## Sc3ZnN (Imma)
r2SCAN meta-GGA results
V/N: 16.7 A^3/atom

## antifluorite Rb2O (Fm-3m), (111) surface
r2SCAN meta-GGA results
VBM depth below vacuum: 1.69 eV

## monoclinic HfNb6Mo2 (C2/m, no. 12)
r2SCAN meta-GGA results
compression modulus: 179 GPa

## rocksalt HfN
the RPA on two polymorphs (on r²SCAN's orbitals) results
ΔE_RPA (this structure minus the other): 30 meV/atom

## tetragonal AgCd2AlTe4 (I-42m, no. 121)
r²SCAN+rVV10 results
formation energy: -0.46 eV atom⁻¹

## orthorhombic Li2CdSiS4 (Pmn21, no. 31)
AMSET (on r²SCAN's bands) results
μn in the cell: 76.9 cm²/(V s)
hole drift mobility in the PV cell: 5.4 cm²/(V s)

## Pr2Mo4O15 (P-1)
r2SCAN meta-GGA results
formation energy: -2.57 eV atom⁻¹

## tetragonal HfV2B2 (I4/mmm, no. 139)
r2SCAN meta-GGA results
compression modulus: 227 GPa

## rhombohedral SbSiTe3 (R-3, no. 148)
r2SCAN meta-GGA results
ε∞ (r2SCAN): 15.54

## tetragonal Ba4OF6(101) surface (P42/nmc, no. 137)
r2SCAN meta-GGA results
surface energy σ: 0.45 J m-2

## monoclinic Ga2Si2O7(100) surface (C2/c, no. 15)
r2SCAN meta-GGA results
VBM depth below vacuum: 8.61 eV

## monoclinic Ca4Se3Cl2 (C2/m, no. 12)
r²SCAN+rVV10 results
total magnetic moment per atom: 0.00 μB per atom

## trigonal KFeAlH6 (P312, no. 149)
r2SCAN meta-GGA results
formation energy: -0.23 eV atom⁻¹

## α-CaH2(001) surface
r2SCAN meta-GGA results
surface energy σ: 0.69 J m-2

## hexagonal WCo3 (P-6m2, no. 187)
r2SCAN meta-GGA results
maximum local magnetic moment: 1.98 μB
magnetization: 0.00 T
magnitude of the spin polarization at the Fermi level: 0.00 %
energy gain of the FM state over the most stable alternative spin configuration: -5 meV per magnetic atom

## monoclinic C6H8O2N3Cl (P21/c, no. 14)
r²SCAN+D4 results
compression modulus: 13 GPa